Calculated properties

triclinic LiInSnTe3Se in P1, #1 by GGA-PBEsol => CBM effective mass 0.46 m₀
In2Ga4PAs5 in Pmm2 by TASK => CBM effective mass 0.07 m₀
triclinic Cs3GaF6 in P-1, #2 by GGA-PBEsol => CBM effective mass 0.44 m₀
rhombohedral ordered Mg0.2Cd0.8Se0.6Te0.4 in R3m, #160 by TASK => CBM effective mass 0.18 m₀
cubic Ca6SnS8 in Fm-3m, #225 by SCAN => CBM effective mass 0.36 m₀
Cs3SO4H in P-43m by GGA-PBEsol => CBM effective mass 0.52 m₀
Cs3K2LiSb2 in R-3m by r2SCAN+D4 => CBM effective mass 0.21 m₀
K2TaBiO6 in Fm-3m by TM => CBM effective mass 0.27 m₀